[r2SCAN] cubic AuAl5S8 (space group F-43m, no. 216): phonon free energy F_ph(50 K) = 49 meV atom⁻¹, phonon free energy F_ph(100 K) = 46 meV atom⁻¹, phonon free energy F_ph(200 K) = 34 meV atom⁻¹, phonon free energy F_ph(298 K) = 14 meV atom⁻¹, phonon free energy F_ph(600 K) = -90 meV atom⁻¹, phonon free energy F_ph(1000 K) = -286 meV atom⁻¹
[r2SCAN] monoclinic NaBaP3O6N3H3 (space group C2/m, no. 12): phonon free energy F_ph(50 K) = 132 meV atom⁻¹, phonon free energy F_ph(100 K) = 130 meV atom⁻¹, phonon free energy F_ph(200 K) = 122 meV atom⁻¹, phonon free energy F_ph(298 K) = 109 meV atom⁻¹, phonon free energy F_ph(600 K) = 39 meV atom⁻¹, phonon free energy F_ph(1000 K) = -99 meV atom⁻¹
[r²SCAN+U] Ca2NiPtO6 (space group P21/c): phonon free energy F_ph(50 K) = 59 meV atom⁻¹, phonon free energy F_ph(100 K) = 58 meV atom⁻¹, phonon free energy F_ph(200 K) = 49 meV atom⁻¹, phonon free energy F_ph(298 K) = 31 meV atom⁻¹, phonon free energy F_ph(600 K) = -60 meV atom⁻¹, phonon free energy F_ph(1000 K) = -236 meV atom⁻¹
[r2SCAN] tetragonal Ti2Cu (space group I4/mmm, no. 139): phonon free energy F_ph(50 K) = 35 meV atom⁻¹, phonon free energy F_ph(100 K) = 32 meV atom⁻¹, phonon free energy F_ph(200 K) = 16 meV atom⁻¹, phonon free energy F_ph(298 K) = -10 meV atom⁻¹, phonon free energy F_ph(600 K) = -134 meV atom⁻¹, phonon free energy F_ph(1000 K) = -357 meV atom⁻¹